Calculated properties

| crystal | space group | case | method | V/N [Å³ per atom] |
|---|---|---|---|---|
| V₃Mn₃Ga₂N₂ | P-4m2, #115 | -0.5% equibiaxial strain in (110) | DFT (PBE) | 12 |